Simulation summary

dissociation of adsorbed AlH(N(CH<sub>3</sub>)<sub>2</sub>) into adsorbed AlH and adsorbed N(CH<sub>3</sub>)<sub>2</sub> on Al-terminated Ni<sub>2</sub>Al<sub>3</sub>(10-11) / harmonic transition-state theory on RPBE//rev-vdW-DF2 / log10(k<sub>1</sub>/s⁻¹), forward step, T = 200 °C: 6.9 / log10(k<sub>1</sub>/s⁻¹), forward step, T = 300 °C: 8.0 / log10(k<sub>1</sub>/s⁻¹), forward step, T = 400 °C: 8.8 / 300 °C reverse rate constant per site at unit coverages, log10(k/s⁻¹): 4.9
amorphous InGaZnO_x (In/Ga/Zn molar ratio 2/3/1), O atom (bonded to 2 In and 1 Ga at 1.82 to 2.21 Å), defect-free, melt-quenched sample 6 / LAK on r²SCAN geometries (remark: such values missed their lab check; a learned potential made the glass) / ¹⁷O quadrupolar coupling constant C_Q: 4.99 MHz